Calculated properties

Task: estimate the r2SCAN meta-GGA result for monoclinic NaTeO₂Br (P2₁/m, No. 11).
Answer: heat of formation -1.28 eV atom⁻¹

Q: What does r²SCAN+U+rVV10 give for monoclinic CuKSbBr₆ (C2, No. 5)?
A: The heat of formation is -0.84 eV atom⁻¹.

Q: What does r2SCAN meta-GGA give for tetragonal In₂Cd₂PdNiLi₂ (P4̄m2, No. 115)?
A: The heat of formation is -0.35 eV atom⁻¹.

Q: What does r²SCAN+U give for monoclinic PuGeF₇ (P2₁, No. 4)?
A: The heat of formation is -3.35 eV atom⁻¹.

Task: estimate the r2SCAN meta-GGA result for cubic Ag₄PdLa (F4̄3m, No. 216).
Answer: heat of formation -0.25 eV atom⁻¹

Task: estimate the r²SCAN+rVV10 result for trigonal Bi₃YLa₂ (P3̄m1, No. 164).
Answer: heat of formation -1.25 eV atom⁻¹

Q: What does r2SCAN meta-GGA give for cubic ZnCo₂Si (Fm3̄m, No. 225)?
A: The heat of formation is -0.24 eV atom⁻¹.

Q: What does r2SCAN meta-GGA give for tetragonal Au₂AgCa₅ (I4/mcm, No. 140)?
A: The heat of formation is -0.57 eV atom⁻¹.